First-principles data

At the DFT-PBE level, $\mathrm{V_{Zr}}^{0}$ in zinc-blende zirconium(IV) carbide (space group F$\bar{4}$3m) (32-atom supercell, C-rich conditions) (remark: doubtful) shows a formation enthalpy of 7.21 eV.